Computed values

## Fe5Zn4 (space group No. 139)
DFT (r2SCAN) results
magnetic moment: 1.45 μB/atom